Computed values

LaIrSi3 [I4mm], neutral Si vacancy, site 2a at 0 0 0.59, Si-rich by DFT-r2SCAN → formation energy before geometry optimization 2.15 eV, change in total magnetic moment 0.0 μ_B
Ca4GdO10B3 [Cm], neutral O vacancy (V_O), 2a site (0.56, 0, 0.28), O-rich conditions by DFT-r2SCAN → formation energy before geometry optimization 6.66 eV, change in total magnetic moment 0.0 μ_B
Rh2DySi2 [I4/mmm], neutral Dy vacancy (V_Dy), in the dysprosium-rich limit by DFT-r2SCAN → formation energy before geometry optimization 4.46 eV, change in net magnetisation with 4f moments omitted 0.0 μ_B
Rh2LaSi2 [I4/mmm], neutral La vacancy (V_La), in the lanthanum-rich limit by DFT-r2SCAN → formation energy before geometry optimization 4.13 eV, change in total magnetic moment 0.0 μ_B
BiGa8As7 [F-43m], neutral Ga vacancy (V_Ga), 16e site (0.13, 0.13, 0.13), under Ga-rich conditions by DFT-r2SCAN → formation energy before geometry optimization 3.00 eV
trigonal Te [P3_121], neutral single vacancy (V_Te), in the tellurium-rich limit by r2SCAN+rVV10 → formation energy before geometry optimization 1.38 eV, change in total magnetic moment 0.0 μ_B
MnBa2Te3 [Pnma], neutral Ba vacancy (V_Ba), 4c site (0.25, 0.25, 0.96), under Ba-rich conditions by r2SCAN+rVV10 → formation energy before geometry optimization 6.24 eV
Cu4Zr3Ge2 [P-62m], neutral Ge vacancy (V_Ge), in the germanium-rich limit by DFT-r2SCAN → formation energy before geometry optimization 3.53 eV, change in total magnetic moment 0.0 μ_B
PtMg2Si [P6_3/mmc], neutral Mg vacancy (V_Mg), in the magnesium-rich limit by DFT-r2SCAN → formation energy before geometry optimization 0.70 eV, change in total magnetic moment 0.0 μ_B
Zn3P2S8 [P-4n2], neutral S vacancy (V_S), S-rich chemical potentials, position 8i, (x, y, z) = (0.03, 0.24, 0.37) by DFT-r2SCAN → formation energy before geometry optimization 1.95 eV, change in total magnetic moment 0.0 μ_B
SbAsSe3 [Pnma], neutral Se vacancy (V_Se), 4c site (0.17, 0.25, 0.97), under Se-rich conditions by r2SCAN+rVV10 → formation energy before geometry optimization 1.90 eV, change in total magnetic moment 0.0 μ_B
rhombohedral perovskite NiLaO3, neutral La vacancy (V_La), in the lanthanum-rich limit by r2SCAN+U → formation energy before geometry optimization 13.98 eV, change in total magnetic moment -3 μ_B
pyrochlore iridate Ir2Y2O7, neutral Y vacancy (V_Y), in the yttrium-rich limit by DFT-r2SCAN → formation energy before geometry optimization 11.45 eV, change in total magnetic moment -4.9 μ_B
Mn2YBaO5 [P4/mmm], neutral Ba vacancy (V_Ba), in the barium-rich limit by r2SCAN+U → formation energy before geometry optimization 6.42 eV, change in total magnetic moment 0.0 μ_B
hexagonal Ga2S3, neutral S vacancy (V_S), 6a site (0.01, 0.67, 0.71), S-rich conditions by DFT-r2SCAN → formation energy before geometry optimization 2.71 eV, change in total magnetic moment 0.0 μ_B
Sn2Zn2As3P [C2], neutral As vacancy (V_As), 4c site (0.25, 0.74, 0.78), under As-rich conditions by r2SCAN+rVV10 → formation energy before geometry optimization 2.77 eV
Co21Ge2B6 [Fm-3m], neutral B vacancy (V_B), in the boron-rich limit by DFT-r2SCAN → formation energy before geometry optimization 1.98 eV, change in total magnetic moment 3.2 μ_B
Al [Im-3m], neutral Al vacancy, Al-rich by DFT-r2SCAN → formation energy before geometry optimization 0.34 eV
1H-CaAlSi [P-6m2], neutral Al vacancy, Al-rich by DFT-r2SCAN → formation energy before geometry optimization 1.12 eV
V2NiRh5 [I4/mmm], neutral Rh vacancy, site 2b at 0 0 0.5, Rh-rich by DFT-r2SCAN → formation energy before geometry optimization 2.69 eV, change in total magnetic moment 0.1 μ_B
Li6Zr6HCl18 [P1], neutral Cl vacancy, site 1a at 0.03 0.75 0.88, Cl-rich by DFT-r2SCAN → formation energy before geometry optimization 4.28 eV, change in total magnetic moment -1 μ_B
orthorhombic perovskite CuSeO3, neutral Cu vacancy (V_Cu), in the copper-rich limit by DFT-r2SCAN → formation energy before geometry optimization 4.26 eV, change in total magnetic moment -3 μ_B
CaCN2 [R-3m], neutral Ca vacancy (V_Ca), in the calcium-rich limit by DFT-r2SCAN → formation energy before geometry optimization 9.36 eV
ZrP2 [Pnma], neutral P vacancy (V_P), 4c site (0.11, 0.25, 0.46), under P-rich conditions by DFT-r2SCAN → formation energy before geometry optimization 1.30 eV, change in total magnetic moment 0.0 μ_B
garnet-type In2Ca3Si3O12, neutral O vacancy (V_O), in the oxygen-rich limit by DFT-r2SCAN → formation energy before geometry optimization 6.15 eV, change in total magnetic moment 0.0 μ_B
MgZnSe2 [P-4m2], neutral Zn vacancy, Zn-rich by r2SCAN+rVV10 → formation energy before geometry optimization 4.35 eV, change in total magnetic moment 2 μ_B
Mn5Ge3 [P6_3/mcm], neutral Mn vacancy (V_Mn), 4d (1/3, 2/3, z) with z = 0, Mn-rich chemical potentials by DFT-r2SCAN → formation energy before geometry optimization 0.89 eV, change in total magnetic moment -1.7 μ_B
ZnAlAsSe [R3m], neutral Se vacancy, Se-rich by DFT-r2SCAN → formation energy before geometry optimization 4.56 eV, change in total magnetic moment 0.0 μ_B
ordered In0.25Ga0.75N [P-43m], neutral N vacancy (V_N), in the nitrogen-rich limit by DFT-r2SCAN → formation energy before geometry optimization 2.62 eV
Ga2SbAs [I-42d], neutral Ga vacancy, Ga-rich by r2SCAN+rVV10 → formation energy before geometry optimization 3.24 eV
Ga3RuY [Pm-3m], neutral Ga vacancy (V_Ga), 1b position, fractional coordinates (0.5, 0.5, 0.5), gallium-rich conditions by DFT-r2SCAN → formation energy before geometry optimization 1.48 eV, change in total magnetic moment 0.0 μ_B
Ba3P4 [Fdd2], neutral P vacancy (V_P), 16b position, fractional coordinates (0.1, 0.17, 0.98), phosphorus-rich conditions by r2SCAN+rVV10 → formation energy before geometry optimization 1.99 eV